[CCSD(T)//ωB97X-D3(BJ)] the gas-phase dissociative electron attachment e⁻ + Sn(O2CH) → Sn + O2CH⁻ (remark: not checked against measurements; an atom's spin-orbit lowering may be too small): thermodynamic threshold (T = 0 K) = 0.64 eV
[PBE0-D3(BJ)//ωB97X-D3(BJ)] gas-phase dissociative electron attachment e⁻ + CuF(vtms) → Cu(vtms)⁻ (as loosely held pieces) + F, vtms: vinyltrimethylsilane (remark: not checked against measurements): thermodynamic threshold (T = 0 K) = 4.63 eV
[CCSD(T)//ωB97X-D3(BJ)] O-loss channel forming GaH⁻ in DEA to gaseous Ga(O)H (remark: not checked against measurements): thermodynamic threshold (T = 0 K) = 4.30 eV
[ωB97M-V//ωB97X-D3(BJ)] gas-phase dissociative electron attachment e⁻ + SeH(SMe) → Se(SMe)⁻ + H (remark: not checked against measurements): thermodynamic threshold (T = 0 K) = 0.95 eV
[ωB97M-V//ωB97X-D3(BJ)] gas-phase dissociative electron attachment e⁻ + Sn(OMe)2 → Sn(OMe)⁻ + OCH3 (remark: not checked against measurements): thermodynamic threshold (T = 0 K) = 2.58 eV
[r2SCAN-D4//ωB97X-D3(BJ)] gas-phase dissociative electron attachment e⁻ + CrMe2 → CrMe⁻ + CH3 (remark: not checked against measurements): thermodynamic threshold (T = 0 K) = 1.56 eV
[ωB97M-V//ωB97X-D3(BJ)] the gas-phase dissociative ionization e⁻ + ZrF(OH)3 → ZrF(OH)2 + OH⁺ + 2 e⁻ (remark: not checked against measurements): thermodynamic threshold (T = 0 K) = 18.41 eV
[r2SCAN-D4//ωB97X-D3(BJ)] Cr⁻ production from gas-phase CrCl by electron attachment with Cl atom loss (remark: not checked against measurements): thermodynamic threshold (T = 0 K) = 3.52 eV
[PBE0-D3(BJ)//ωB97X-D3(BJ)] gas-phase dissociative ionization e⁻ + C3H8 → iPr⁺ + H + 2 e⁻, parent molecule: propane: thermodynamic threshold (T = 0 K) = 11.34 eV
[B2GP-PLYP-D3(BJ)//ωB97X-D3(BJ)] Ni(PF3)2⁺ + PF3⁻ channel in the electron-impact ion-pair dissociation of gas-phase Ni(PF3)3 (remark: not checked against measurements; the double hybrid and the other functionals disagree): thermodynamic threshold (T = 0 K) = 10.79 eV
[B2GP-PLYP-D3(BJ)//ωB97X-D3(BJ)] gas-phase negative ion formation via e⁻ + BHF2 → BF2 + H⁻ (remark: not checked against measurements): thermodynamic threshold (T = 0 K) = 4.04 eV
[PBE0-D3(BJ)//ωB97X-D3(BJ)] gas-phase dissociative ionization e⁻ + RhCp(CO)(py) → Rh(CO)(py)⁺ + Cp + 2 e⁻, py: pyridine (remark: not checked against measurements; a ground state's spin is unsure): thermodynamic threshold (T = 0 K) = 9.44 eV
[B2GP-PLYP-D3(BJ)//ωB97X-D3(BJ)] the gas-phase ion-pair formation e⁻ + TeMe(SH) → Te(SH)⁻ + CH3⁺ + e⁻ (remark: not checked against measurements): thermodynamic threshold (T = 0 K) = 9.93 eV
[CCSD(T)//ωB97X-D3(BJ)] the gas-phase dissociative electron attachment e⁻ + Me-amd → CH3NC(CH3)NCH2⁻ + H, parent molecule: the neutral radical of the N,N'-dimethylacetamidinato ligand (remark: not checked against measurements): thermodynamic threshold (T = 0 K) = 1.59 eV
[CCSD(T)//ωB97X-D3(BJ)] gas-phase dissociative ionization e⁻ + ZnMe2(NH3) → ZnMe2 + NH3⁺ + 2 e⁻ (remark: not checked against measurements): thermodynamic threshold (T = 0 K) = 10.43 eV
[B2GP-PLYP-D3(BJ)//ωB97X-D3(BJ)] gas-phase dissociative electron attachment e⁻ + isoprene → CH2CHCCH2 + CH3⁻, parent molecule: 2-methyl-1,3-butadiene (remark: not checked against measurements): thermodynamic threshold (T = 0 K) = 3.86 eV
[ωB97M-V//ωB97X-D3(BJ)] gas-phase electron-impact dissociative ionization e + NbF5(NH3) → NbF4(NH3)⁺ + F + 2e (remark: not checked against measurements): thermodynamic threshold (T = 0 K) = 12.61 eV
[r2SCAN-D4//ωB97X-D3(BJ)] SiOF + F⁺ + 2e⁻ channel in the electron ionization of gas-phase SiOF2 (remark: not checked against measurements): thermodynamic threshold (T = 0 K) = 23.56 eV
[r2SCAN-D4//ωB97X-D3(BJ)] gas-phase negative ion formation via e⁻ + CFCl → CF + Cl⁻ (remark: not checked against measurements): thermodynamic threshold (T = 0 K) = -0.08 eV
[ωB97M-V//ωB97X-D3(BJ)] the gas-phase dissociative electron attachment e⁻ + SiH3(tBu) → SiH3 + tBu⁻ (remark: not checked against measurements): thermodynamic threshold (T = 0 K) = 3.52 eV
[r2SCAN-D4//ωB97X-D3(BJ)] gas-phase dissociative ionization e⁻ + SiMe2(NH2) → SiMe2 + NH2⁺ + 2 e⁻ (remark: not checked against measurements): thermodynamic threshold (T = 0 K) = 14.67 eV
[PBE0-D3(BJ)//ωB97X-D3(BJ)] gas-phase ion-pair formation e⁻ + BBr3(py) → BBr3⁻ + pyridine⁺ + e⁻, py: pyridine (remark: not checked against measurements): thermodynamic threshold (T = 0 K) = 9.26 eV
[CCSD(T)//ωB97X-D3(BJ)] Ti(OH)3⁺ + OH⁻ channel in the electron-impact ion-pair dissociation of gas-phase Ti(OH)4 (remark: not checked against measurements): thermodynamic threshold (T = 0 K) = 10.17 eV
[ωB97M-V//ωB97X-D3(BJ)] gas-phase electron-impact dissociative ionization e + NBr3 → NBr2⁺ + Br + 2e (remark: not checked against measurements): thermodynamic threshold (T = 0 K) = 10.70 eV